Calculations on atomic La incorporated interstitially in a-C:H ([H] = 36 at.%) (Fermi level at mid-gap) with HSE06 on r2SCAN geometries (remark: not checked against measurements; the glass is a bond-switching model; no lower charge was tried) yield a preferred charge state of 0.00 e.